Simulation summary

- the gas-phase dissociative ionization e⁻ + nacnac → CH3NCCHC(CH3)NCH3⁺ + CH3 + 2 e⁻, parent molecule: the neutral radical of the N,N'-dimethyl-2,4-pentanediiminato ligand: B2GP-PLYP-D3(BJ)//ωB97X-D3(BJ) (remark: not checked against measurements; spin-contaminated) thermochemical threshold energy at 0 K 8.78 eV
- vacuum-separated ZrO2 (100) slab containing 2 cation planes and constructed from the non-centrosymmetric orthorhombic structure (space group Pca2_1), c-axis polarization, 2 H2O added to each side of the slab, in-plane cell area 26 Å²: r2SCAN on r2SCAN+rVV10 geometries (remark: not checked against measurements) energy relative to the bulk monoclinic (P21/c) phase and free H2O at 0 K -54.1 meV per cation, energy of the crystal that it was cut from relative to the bulk monoclinic (P21/c) phase 50.0 meV per cation